GGA-PBEsol gives Bi substituting for Cd in Cd2Ta2O7 [Fd-3m] (1 in 8) (remark: doubtful) a substitutional energy of 0.4 eV.

GGA-PBE predicts that the point defect Ti$_\text{Hf}$ (next to 6 N) in Hf$_{3}$TaC$_{2}$N$_{2}$ [R$\bar{3}$m, rhombohedral] (1 in 12) has a substitutional energy of 0.2 eV.

GGA-PBEsol gives Cd substituting for Ga in In3GaO6 [R3] (1 in 4) (remark: doubtful: it includes the strain energy of another functional's geometry) a substitutional energy of 3.9 eV.

GGA-PBEsol predicts that P substituting for As in InGaAsSb [R3m] (under +1.5% of biaxial strain in the (0001) plane (on the ordered crystal's own axes), 1 in 7) (remark: doubtful: it includes the strain energy of another functional's geometry) has a substitutional energy of 0.1 eV.

MACE-MPA-0 (machine-learned potential) predicts that Pb substituting for Sn in Li2AgSn [Fm-3m] (1 in 8) has a substitutional energy of 0.3 eV.

r2SCAN+D3(BJ) predicts that N substituting for O in K2TaSbO6 [Fm-3m] (1 in 24) has a substitutional energy of 5.4 eV.

GGA-PBEsol predicts that the point defect Nb$_\text{Ta}$ in TaN [P$\bar{6}$m2, hexagonal] (under -2.4% of biaxial strain in the (0001) plane, 1 in 18) has a substitutional energy of 0.0 eV.

rev-vdW-DF2 predicts that the point defect Sb$_\text{Sn}$ (site 5 of 5) in Si$_{6}$GeSn$_{5}$ [P3m1, trigonal] (1 in 15) (remark: doubtful: it includes the strain energy of another functional's geometry) has a substitutional energy of 0.6 eV.

GGA-PBE gives the point defect Ga$_\text{Sn}$ in SnGeSiN$_{4}$ [P2$_{1}$/m, monoclinic] (1 in 4) a substitutional energy of -0.3 eV.

r2SCAN+rVV10 predicts that the point defect Si$_\text{Sb}$ in trigonal Ge$_{2}$Sb$_{2}$Te$_{5}$ (1 in 8) (remark: doubtful) has a substitutional energy of 0.6 eV.

LDA gives Ge substituting for Ga in GaP [R-3m] (1 in 26) (remark: doubtful: it includes the strain energy of another functional's geometry) a substitutional energy of 1.0 eV.

optB88-vdW gives the point defect Mo$_\text{Ti}$ in delta-TiN (1 in 16) (remark: doubtful: it includes the strain energy of another functional's geometry) a substitutional energy of 3.2 eV.

optB86b-vdW gives the point defect Si$_\text{Sb}$ in Ga$_{2}$AsSb [P3m1, trigonal] (1 in 9) (remark: doubtful: it includes the strain energy of another functional's geometry) a substitutional energy of 0.4 eV.

GGA-PBE gives the point defect Cd$_\text{Bi}$ in BiRuO$_{3}$ [R3c, rhombohedral] (1 in 6) (remark: doubtful: it includes the strain energy of another functional's geometry) a substitutional energy of -0.3 eV.

MACE-MPA-0 (machine-learned potential) gives the point defect Ta$_\text{Ti}$ in TiNbB$_{2}$ [Amm2, orthorhombic] (1 in 7) a substitutional energy of 0.1 eV.

PET-OMat-S (machine-learned potential) gives the point defect P$_\text{Ge}$ in GeSn$_{7}$ [P$\bar{4}$3m, cubic] (1 in 4) a substitutional energy of 0.3 eV.